Calculated properties

- wurtzite GaN in P63mc, interstitial Ru, charge 0, atom: Ru with 3 N at 1.82 to 2.25 Å and 6 Ga at 2.25 to 2.73 Å, part of the defect: r2SCAN ΔSCF (remark: such values missed their lab check, which had only other elements; the ground state's spin is unsure) Ru 3d core-level binding energy shift relative to substitutional Ru on the Ga site in charge state +1 -3.10 eV, initial-state contribution to the Ru 3d core-level shift relative to substitutional Ru on the Ga site in charge state +1 -2.97 eV, final-state contribution to the Ru 3d core-level shift relative to Ru on the Ga site in charge state +1 -0.13 eV